First-principles data

H-transfer step from adsorbed CH$_{3}$CH(CH$_{3}$)C(CH$_{3}$)CH$_{3}$ to the Ru(10$\bar{1}$1) surface, CH$_{3}$CH(CH$_{3}$)C(CH$_{3}$)CH$_{3}$* → CH$_{3}$C(CH$_{3}$)C(CH$_{3}$)CH$_{3}$* + H* by optB88-vdW//rev-vdW-DF2 (remark: not checked against measurements) → ΔE of reaction with adsorbates at infinite separation -0.60 eV
bare (111) face of platinum, tetrakis(dimethylamido)hafnium adsorbed on a full inhibitor layer of bis(dimethylamino)dimethylsilane (bound by SiMe2(NMe2)2 → SiC6H17N2* + ½ H2; 1.2 per nm²), less one molecule per cell,, in-plane cell area 1.67 nm², pressure of the gas 10 Pa by transition-state theory on rev-vdW-DF2//r²SCAN+rVV10 (remark: not checked against measurements; with estimated vibrations) → log10 θ$_{eq}$ of the intact molecule at 250 °C, neglecting reactions 0.0
interstitial O in a stack of amorphous HfO2 between TaN(001) electrodes with 4.8 more O per nm², 2.2 Å from the electrode's outer plane at interface 1, 8.0×10¹³ per cm² by HSE (remark: one site in one model; not checked against measurements) → defect formation energy at the electrode Fermi level, referenced to O$_{2}$ molecules -3.20 eV
amorphous InGaZnO$_{4}$, O atom (neighbours Ga at 1.90 Å (which has 6 O), In at 2.03 Å (4 O), In at 2.09 Å (6 O)), quenched sample no. 4, free of defects, convolved with a 1 eV broadening function, energies calibrated on the observed peak of ZnO by r²SCAN with half a core hole (remark: not checked against measurements; a learned potential made the glass) → O K-edge absorption intensity at the top of peak 1 of 4 (as a cross section) 0.66 Mb, absolute height of the 2nd of 4 peaks in the oxygen K-edge absorption spectrum 0.95 Mb, O K-edge XAS peak height (absolute cross section, 3rd of 4 peaks) 0.98 Mb, σ$_{peak}$ (O K-edge, peak 4 of 4) 0.39 Mb
amorphous 1:1:4 indium-gallium-zinc oxide, O atom (bonded to 1 In, 1 Ga and 2 Zn at 1.87 to 2.33 Å), quenched sample no. 4, free of defects by r²SCAN with semicore states (remark: such values missed their lab check; a learned potential made the glass; the sign means little, as η is near 1) → ¹⁷O quadrupolar coupling constant C_Q 2.81 MHz
alpha-quartz SiO$_{2}$ in P3$_{2}$21, V$_{Si}$ defect, spin state with total moment 1 μB for defect charge -3 and 0 μB for defect charge -4, metastable form of the defect at charge -4 by r²SCAN (remark: an unsure charge correction; one vibration describes it poorly; such barriers missed their lab check, and real ones can be far lower) → classical electron trapping barrier from configuration-coordinate potential energy curves, defect charge -3 before capture 0.01 eV, electron capture barrier from Marcus theory (initial charge state -3) 0.08 eV
clean α-Al$_{2}$O$_{3}$(0001), Cl atom (in Cl4Mo; bonded to Mo, and to Al of the surface; Cl-Mo 2.55 Å, Cl-surface Al 2.23 Å) of the adsorbed product of the step MoCl5 → MoCl4* + Cl*, adsorbate coverage of 0.73 per nm² by PBEsol ΔSCF on r²SCAN+rVV10 geometries (remark: not checked against measurements; the product may have lower forms) → chemical shift ΔE$_{b}$ of the chlorine 2p3/2 binding energy relative to chlorine bonded to hydrogen in HCl vapour -2.74 eV
Sc-doped m-HfO$_{2}$ (P21/c), 12.5 cat% Sc, with 3.12% compensating O vacancies, fully relaxed, single Hf$_{28}$Sc$_{4}$O$_{62}$ SQS by r²SCAN (remark: not checked against measurements) → minimum pseudocubic lattice parameter 5.132 angstrom, length of the middle pseudocubic axis 5.164 angstrom, longest pseudocubic lattice parameter 5.291 angstrom
bare (110) face of molybdenum, reaction MoO2Cl2 → MoOCl2* + O* at a full inhibitor layer of N,N-dimethylaniline (bound by PhNMe2 → C8H10N* + ½ H2; 2.0 per nm²), 1.54 nm² of surface per supercell by r²SCAN+rVV10 (remark: not checked against measurements; an unconfirmed saddle) → saddle-point energy relative to the isolated reactants -2.61 eV, energy barrier with respect to the adsorbed state 0.61 eV, change in transition-state energy on inhibition, inhibited minus uninhibited, most favourable site on each surface 2.55 eV
wurtzite AlN alloyed with Be and Si at 4.17% and 4.17% of the cation sites, respectively, fully relaxed, single Al$_{44}$Be$_{2}$Si$_{2}$N$_{48}$ SQS by r²SCAN+rVV10 → Al effective coordination number 4.0, mean bond length of aluminum atoms 1.885 angstrom, Be effective coordination number 3.9, mean bond length of beryllium atoms 1.822 angstrom, Si effective coordination number 4.0, mean bond length of silicon atoms 1.772 angstrom
short-circuited TiC(111)/Hf$_{0.5}$Zr$_{0.5}$O$_{2}$(001)/TiC(111) capacitor with a polar Pca2_1 film and Ti-terminated electrodes, NaCl-type TiC strained onto a cation-ordered film of 8 cation planes, sharp-interface monodomain model, polarization relative to the cubic CaF₂-type structure by PBEsol with a finer k-mesh on r²SCAN+rVV10 geometries (remark: the same calculation in HSE06 missed its lab check; the film became distorted at an interface) → electron Schottky barrier height with polarization pointing away from the interface 0.60 eV, electron barrier height for polarization directed toward the interface 0.42 eV, hole injection barrier at the electrode from which the polarization points away 3.41 eV, Φ$_{p}$ (P pointing toward the interface) 3.59 eV
a-GaZnO (Ga:Zn = 1:5), Ga atom (with a share of the trapped electrons; neighbours O at 1.83, 1.89 and 1.90 Å; nearest metal Zn at 2.60 Å; 1.55 Å from the defect) at an O vacancy (charge 0; the missing O was bonded to 1 Ga and 2 Zn; nearest metals Ga at 1.6 Å, Zn at 1.6 Å, Zn at 1.7 Å, Zn at 3.2 Å and Ga at 3.3 Å) by LAK ΔSCF on r²SCAN geometries (remark: not checked against measurements; a learned potential made the glass) → Ga 2p core-level binding energy shift relative to the Ga average in the defect-free film -0.19 eV